Calculations on CuMnCl4 (C2/c) with r²SCAN yield a largest atomic moment of 4.40 μB, a magnetisation of 0.00 T and a lead of parallel spins over the best other order of -7 meV per magnetic atom.

With r²SCAN, we obtain for UB (Amm2) a largest atomic moment of 0.95 μB, a magnetisation of 0.10 T, a size of the spin polarisation at Fermi level of 19 % and a lead of parallel spins over the best other order of 7 meV per magnetic atom.

Calculations on Cs2CuCrCl6 (Fm-3m) with r²SCAN+U yield a largest atomic moment of 2.97 μB, a magnetisation of 0.00 T and a lead of parallel spins over the best other order of -7 meV per magnetic atom.

With r²SCAN, we obtain for Cu2CoMnS4 (P-421m) a largest atomic moment of 3.71 μB, a magnetisation of 0.00 T and a size of the spin polarisation at Fermi level of 0.0 %.